Task: estimate the r2SCANh result for Cu2ZnSnS4 in Pmn21.
Answer: computed energy band gap 1.1 eV

Task: estimate the HSE06 result for MgZnS2 in Pna21.
Answer: computed energy band gap 4.0 eV

Q: What does DD-RSH-CAM with spin-orbit coupling give for GeSi7 in I213?
A: The computed energy band gap is 1.0 eV.

Q: What does r2SCANh give for MgCd$_2$ZnTe$_4$ in I$\bar{4}$?
A: The computed energy band gap is 2.2 eV.

In the lab, Bi2Sn2O7 (phase not stated) shows an optical gap of 2.79 eV (powder, direct-transition Tauc plot, UV-vis diffuse reflectance).
Task: estimate the HSE06 result for gamma-Bi$_2$Sn$_2$O$_7$.
Answer: computed energy band gap 3.8 eV

Task: estimate the r2SCAN+U result for BiCoO(AsO4) in P-1.
Answer: computed energy band gap 3.3 eV

Q: What does HSE06 give for CaMgTe$_2$O$_8$ in P2/c?
A: The computed energy band gap is 4.1 eV.

Q: What does QSGW give for wurtsalt ZnZrN$_2$?
A: The computed energy band gap is 3.7 eV.

Task: estimate the HSE06 result for Na$_3$GdI$_6$ in P2$_1$/c.
Answer: computed energy band gap 3.9 eV

Q: What does DD-r2SCANH with spin-orbit coupling give for ScIn3S6 in I41/amd?
A: The computed energy band gap is 2.1 eV.

Q: What does HSE06 give for SiCH4Br in Pbca?
A: The computed energy band gap is 6.2 eV.

Task: estimate the HSE06 result for Ba2SiTe4 in P21/m.
Answer: computed energy band gap 1.8 eV

Task: estimate the r2SCAN+rVV10 result for Ag$_2$PbSe$_3$ in Cc.
Answer: computed energy band gap 0.0 eV

Task: estimate the HSE06 result for SnIr$_2$O$_6$ in P$\bar{3}$1m.
Answer: computed energy band gap 0.1 eV

Q: What does GW (G0W0 from HSE06) give for Pr$_{17}$Dy$_6$SbO$_{36}$ in P1 (start: HSE06) (remark: 4f levels left out)?
A: The computed energy band gap is 5.3 eV.

Q: What does HSE06 give for NaTbO2 in I41/amd (remark: 4f levels left out)?
A: The computed energy band gap is 5.6 eV.